compound	space group	theory	remark	result
NiTi2Te5	P2_1/m, No. 11	r2SCAN+rVV10	the magnetic order is undecided	largest atomic magnetic moment 0.20 Bohr magnetons; magnetisation μ_0M 0.02 T; unsigned degree of spin polarisation at E_F 23 %; energy change from FM to the most stable non-FM ordering 0.0 meV per magnetic atom
YMg3AsP2	C2/m, No. 12	r2SCAN+rVV10	-	heat of formation -1.06 eV/atom